First-principles data

With r2SCAN+rVV10//rev-vdW-DF2, we obtain for the reaction CoCl2* + Si* → CoCl* + SiCl* on the Co(0001) surface (remark: this method puts whole depositions too far uphill) a ΔE_rxn (species adsorbed separately) of 0.01 eV.
With ωB97M-V/SMD//B3LYP-D4, we obtain for aqueous Si-C bond breaking with water as the reactant (Si(CH2SiH3)F2-CH2SiH3 cluster for SiC or SiCO) (neat H₂O, 3 added explicit H₂O, associative route other than the lowest-lying one located) (remark: this method missed its lab check) a maximum Gibbs energy rise from the reactants or any minimum to a later transition state at 25 °C of 172.9 kJ mol⁻¹.